1. SnTiSr2O6 (I4/m): LAK (remark: doubtful: it includes the strain energy of another functional's geometry) energy of mixing from SrTiO3 and SrSnO3 in the I4/mcm structure 5.821 meV/atom